Computed values

crystal & case & functional & remark & result \\
\hline
H-terminated Si dangling bond (Si2O≡Si-H) near the SiO$_{2}$/Si(001) interface & distance from interface 1 into the Si: 1.3 Å & r2SCAN & one site in one model; a lower structure may be missing; the same calculation in HSE06 missed its lab check & passivation energy E$_{pass}$ vs. molecular H$_{2}$ (E$_{F}$ = E$_{v}$ + E$_{g}$/2 of Si, exothermic if negative) -1.32 eV \\
near-interfacial V_O defect with one H atom added, a-HfO$_{2}$ on a-InGa$_{3}$Zn$_{2}$O$_{8}$ & 0.2 Å deep in a-HfO$_{2}$, measured from interface 1 & r2SCAN & one site in one model; includes a wider rearrangement of the stack; a lower structure may be missing; the passivant doesn't stay bonded at the defect; its depth differs with its charge; not checked against measurements & passivation reaction energy referenced to H$_{2}$ molecules, with the Fermi level at mid-gap of amorphous InGa$_{3}$Zn$_{2}$O$_{8}$ (negative = exothermic) -1.82 eV \\